Simulation summary

r2SCAN gives the neutral V_S defect in defect chalcopyrite HgAl2S4 (35-atom cell) a theoretical widest gap near the Fermi level of 2.260 eV and a theoretical gap between filled and empty levels of 2.260 eV.
vdW-DF-cx gives AuCu2InSn4 (P-3m1, trigonal) a density of states within about 0.4 eV of the Fermi level of 0.416 states/eV per atom.
r2SCAN gives GaAl4PAs4 (Imm2) (remark: doubtful) a mean electron mass of 0.33 m_e.
optPBE-vdW predicts that the neutral Cu_i defect in CsFeMo2O8 (P-3, trigonal) (36-atom cell) (remark: not the ground state) has a net spin moment of the cell of 14 μB and a largest spin moment on one atom of 3.869 μB.
OFR2 gives ordered YTe0.5Se0.5 (P4mm, tetragonal) a density of states within about 0.2 eV of the Fermi level of 0.467 states/eV per atom and a mean Fermi velocity of 5.571 10⁵ m/s.
r²SCAN+SOC predicts that the neutral C_i defect in ScZnGaAl (Pmmm, orthorhombic) (32-atom cell, from the pure elements) (remark: doubtful: it includes the strain energy of another functional's geometry) has a defect formation energy of 0.85 eV.
LDA predicts that the Si_As defect in Li4BaAs2 (R-3m, rhombohedral) (1 in 14) (remark: doubtful) has a net spin moment of the cell of 0.479 μB and a largest spin moment on one atom of 0.061 μB.
r2SCAN gives Fe substituting for Cu (site 3 of 3) in Mg3IrCu2 (P-3m1) (1 in 12) a lattice constant a of 4.390 Å, a lattice constant c of 10.82 Å, a mean distance from the doped site to its 14 nearest neighbours of 2.903 Å and a change in volume per atom of 0.690 %.
PBEsol predicts that the (010) surface of RaN2 (C2/c) (6.7 Å film) has a surface energy of 0.60 J/m2.
LDA gives a (001)-oriented IrSbTe surface (P213, cubic) (9.6 Å film) an ionization energy of 4.92 eV.
r2SCAN gives the (100) surface of ThAu2Si2 (I4/mmm) (6.5 Å film) a surface energy of 1.24 J/m2.
r²SCAN+SOC predicts that the neutral Pd_La defect in La3IrPd2Sn3 (P-62m, hexagonal) (27-atom cell, from the pure elements) (remark: doubtful: it includes the strain energy of another functional's geometry) has a defect formation energy of 2.95 eV.